crystal; symmetry; theory; density [g/cc]
K2La2Ti3O10; I4/mmm; r²SCAN+U+rVV10; 4.94